DFT results

- InMgCa (space group No. 129): HSE06 D(E) averaged from about 0.2 eV below to about 0.2 eV above EF 0.436 states/eV per atom
- AlGaCuRu (space group No. 216), in the unit cell of RuPdGaAl: optB88-vdW D(E) averaged from about 0.2 eV below to about 0.2 eV above EF 0.468 states/eV per atom, mean magnitude of the group velocity on the Fermi surface 6.203 10⁵ m/s
- B2 RuV: MS0 D(E) averaged from about 0.2 eV below to about 0.2 eV above EF 1.516 states/eV per atom, mean magnitude of the group velocity on the Fermi surface 3.295 10⁵ m/s
- Heusler SnPd2Sc (space group No. 225): LDA D(E) averaged from about 0.2 eV below to about 0.2 eV above EF 0.492 states/eV per atom, mean magnitude of the group velocity on the Fermi surface 4.925 10⁵ m/s